Calculated properties

crystal & symmetry & theory & calculated widest gap near the Fermi level [eV] & calculated gap between filled and empty levels [eV] \\
\hline
Cd$_2$HgTe$_3$ (cadmium mercury telluride) & Cm, No. 8 & HSE06 & 1.017 & 1.017 \\